{"formula": "CaMgPd₂Zn", "sg": "No. 119", "xc": "r2SCAN", "density [g/cm³]": 5.840, "mean distance to the nearest neighbour [Å]": 2.715, "lattice constant a [Å]": 4.070, "lattice constant c [Å]": 11.76, "mean distance from the Ca site to its 16 nearest neighbours [Å]": 3.371}
{"formula": "ordered Mg₀.₅Zn₀.₅BeSeS", "sg": "No. 3", "xc": "PBEsol", "hole mass (harmonic mean over directions) [m_e]": 0.462, "shear modulus (Hill average) [GPa]": 33.87, "Young's modulus (Hill average) [GPa]": 87.84, "highest zone-centre vibration of the computed cell [cm⁻¹]": 535.7, "energy of mixing from MgBe2ZnSe4 and MgBe2ZnS4 in the P-42m structure [meV/atom]": 9.592, "Poisson's ratio (Hill average)": 0.297}
{"formula": "BaCa₂PSb", "sg": "No. 99", "xc": "M06-SX", "calculated band gap [eV]": 2.24}
{"formula": "KMoCl₆", "sg": "No. 148", "xc": "PBEsol", "density [g/cm³]": 2.576, "mean distance to the nearest neighbour [Å]": 2.432, "lattice constant a [Å]": 6.557, "lattice constant c [Å]": 18.07, "mean distance from the K site to its 6 nearest neighbours [Å]": 3.198}